DFT results

[PBE] In2O2Te (I4/mmm): lowest optical-branch frequency at the BZ center (negative for an imaginary mode) = -54.15 cm-1